First-principles data

* beta-Si3N4 (P63/m), P on Si's site next to interstitial O, net spin 0 μB at charge +1 and 1 μB at charge 0, in a metastable form at charge +1: DFT-HSE06 (remark: it has rearranged away from the named sites; the pair isn't bound at some charges) generalized coordinate change ΔQ, charge states +1/0 4.00 amu^½ Å, largest atomic displacement between the +1 and 0 charge states 0.75 Å